First-principles data

With DFT-PBEsol, we obtain for cubic Ti6Al2O [Fm-3m, No. 225] a compression modulus of 143 GPa.
With PET-OMAD-S (machine-learned potential), we obtain for MoSi5C6 [P3m1] a compression modulus of 214 GPa.
With DFT-PBEsol, we obtain for trigonal SrMgO2 [P3_121, No. 152] a compression modulus of 92 GPa.
With BLYP, we obtain for orthorhombic Li2GeSe3 [Imm2, No. 44] a compression modulus of 26 GPa.